1. inverse spinel Ga$_2$FeO$_4$ (space group No. 74): r²SCAN+U average volume per atom 10.4 Å³/atom
2. monoclinic mercury chromium fluoride HgCrF$_5$ (space group No. 15): r²SCAN+U max. atomic moment 2.39 μB, magnetisation μ$_{0M}$ 0.00 T, E(lowest non-FM order) − E(FM) -6 meV per magnetic atom
3. FeRh2O4(OH) (space group Imm2): r²SCAN+rVV10 max. atomic moment 3.49 μB, magnetisation μ$_{0M}$ 0.00 T, E(lowest non-FM order) − E(FM) -366 meV per magnetic atom
4. PaNiSi (space group P-3m1): r2SCAN bulk elastic modulus 156 GPa